First-principles data

compound	case	theory	remark	Ek(projectile) at t = 0.7 fs [eV]	Ek(projectile) at t = 4.1 fs [eV]	Ek(projectile) at t = 7.5 fs [eV]	Ek(projectile) at t = 11 fs [eV]	Ek(projectile) at t = 14.7 fs [eV]	Ek(projectile) at t = 15.7 fs [eV]
reconstructed clean β-Si₃N₄(0001)	one impact of a neutral 75 eV Ar atom, incident along the normal, aimed at a point 0.1 Å from the highest Si atom, on a line that passes 0.10 Å from Si 0.6 Å below the top and 1.66 Å from N at the top, slab at 0 K, depths below the host's highest atom, negative above it	r²SCAN molecular dynamics	one trajectory, not a mean	75.02	74.94	74.17	69.97	39.12	24.77